DFT-PBE gives a Cl dopant on a S site (Cl_S) (5-fold site) in LiScTaS₄ (lithium scandium tantalum sulfide) (P2/m, no. 10) (with 12.5% chlorine) a density of states within about 0.4 eV of the Fermi level of 0.251 states/eV per atom. DFT-r2SCAN predicts that Ti substituting for Ta in Ta2Nb3N5 (P-6m2) (1 in 8) (remark: doubtful) has a density of states within about 0.4 eV of the Fermi level of 0.142 states/eV per atom. DFT-PBEsol gives Zn substituting for Si (site 2 of 2) in PdNiSi2 (Pmn21) (1 in 16) a density of states within about 0.4 eV of the Fermi level of 0.283 states/eV per atom. DFT-PBEsol predicts that a Sb dopant on a Si site (Sb_Si) in Sn₃Ge₂Si (P3m1, no. 156) (on 1 of 4 sublattice sites) has a density of states within about 0.4 eV of the Fermi level of 0.182 states/eV per atom. rev-vdW-DF2 predicts that a neutral C interstitial in TiNbGe4 (Amm2) (30-atom cell) has a density of states within about 0.4 eV of the Fermi level of 0.499 states/eV per atom. DFT-r2SCAN gives a neutral vacancy on the Zr sublattice (V_Zr) in ZrTiN₂ (zirconium titanium nitride) (R-3m, no. 166) (32-atom supercell) a density of states within about 0.4 eV of the Fermi level of 0.322 states/eV per atom. DFT-PBEsol gives alpha-tin (Fd-3m, no. 227) a density of states within about 0.4 eV of the Fermi level of 0.114 states/eV per atom. DFT (LDA) predicts that a neutral Te vacancy in WNbS3Te (P3m1) (24-atom cell) (remark: doubtful) has a density of states within about 0.4 eV of the Fermi level of 0.336 states/eV per atom. DFT-PBE gives an In dopant on a Mg site (In_Mg) (site 1 of 2) in Mg₄Ag₅Cd intermetallic (P4/mmm, no. 123) (with 6.25% indium) a density of states within about 0.4 eV of the Fermi level of 0.265 states/eV per atom. DFT-PBE predicts that SnGeSb₄Te₈ (P2/m, no. 10) has a density of states within about 0.4 eV of the Fermi level of 0.434 states/eV per atom. DFT-PBEsol gives NbC (niobium monocarbide) (I4/mmm, no. 139) a density of states within about 0.4 eV of the Fermi level of 0.359 states/eV per atom, a Drude plasma energy (mean over directions) of 7.593 eV, a Drude plasma energy (in the basal plane) of 7.585 eV, a Drude plasma energy (along c) of 7.607 eV, a resistivity times mean free path, ρλ (mean over directions) of 7.075 10⁻¹⁶ Ω m² and a resistivity times mean free path, ρλ (in the basal plane) of 7.085 10⁻¹⁶ Ω m². DFT-r2SCAN predicts that MgInAl₂Si₂ (magnesium indium aluminum silicide) (Pmn2₁, no. 31) has a density of states within about 0.4 eV of the Fermi level of 0.311 states/eV per atom. rSCAN predicts that a C dopant on a N site (C_N) (next to 1 Ti and 5 Zr) in Zr₂Ti₃N₅ (zirconium titanium nitride) (I4/mmm, no. 139) (with 20% carbon) has a density of states within about 0.4 eV of the Fermi level of 0.385 states/eV per atom. DFT-r2SCAN gives Ag substituting for Ni (site 2 of 3) in Ni3PtSi4 (Pm) (1 in 12) a density of states within about 0.4 eV of the Fermi level of 0.288 states/eV per atom. DFT-PBE gives a neutral vacancy on the W sublattice (V_W) (next to 3 C and 3 N) in NbW₂CN₂ (P3m1, no. 156) (24-atom supercell) a density of states within about 0.4 eV of the Fermi level of 0.320 states/eV per atom. DFT-PBEsol gives a Pb dopant on a Nb site (Pb_Nb) (3-fold site) in Ta₂NbN₃ (tantalum niobium nitride) (P3, no. 143) (on 1 of 6 sublattice sites) a density of states within about 0.4 eV of the Fermi level of 0.153 states/eV per atom.